Calculated properties

* GaAlAg4 (#150): r²SCAN+rVV10 calculated bandgap 0.0 eV
* GeSiO4 (#113), (001) slab, 16.8 Å film: LDA ionization potential 6.6 eV